Calculated properties

glassy Bi2O3–HfO2–Ta2O5 (46.8 mol% Bi2O3, 38.7 mol% HfO2, 14.5 mol% Ta2O5) by r2SCAN+rVV10 (remark: a learned potential made the glass; this method failed its lab check; its conductivities tend to be low) -> κAF at 600 K 0.688 W/m-K
amorphous C69B16Si15 at 2.917 g/cm³ by r2SCAN+rVV10 (remark: a learned potential made the glass; this method failed its lab check; its conductivities tend to be low) -> κAF at 100 K 0.438 W/m-K, κAF at 150 K 0.774 W/m-K, κAF at 200 K 1.07 W/m-K, κAF at 250 K 1.31 W/m-K, κAF at 400 K 1.77 W/m-K, κAF at 500 K 1.94 W/m-K